Within DFT (r2SCAN), TlAuTe2 (P2/m) is found to have a theoretical density of 8.10 g/cc, a formation energy with respect to competing phases of 44 meV per atom, a cohesive energy of 2.68 eV atom⁻¹ and a DOS at EF of 0.19 per eV per atom. Within DFT (r2SCAN), ScNiGeH (No. 129) is found to have a theoretical density of 6.03 g/cc, a formation energy with respect to competing phases of 19 meV per atom, a cohesive energy of 4.39 eV atom⁻¹ and a DOS at EF of 0.38 per eV per atom. K3VS4 (I-43m) was studied in r2SCAN+rVV10, where its theoretical density equals 2.27 g/cc, its formation energy with respect to competing phases equals 54 meV per atom and its cohesive energy equals 3.84 eV atom⁻¹. Na6AuBi2 (P63/mcm) was studied in DFT (r2SCAN), where its theoretical density equals 5.19 g/cc, its formation energy with respect to competing phases equals 182 meV per atom, its cohesive energy equals 1.91 eV atom⁻¹ and its DOS at EF equals 0.27 per eV per atom.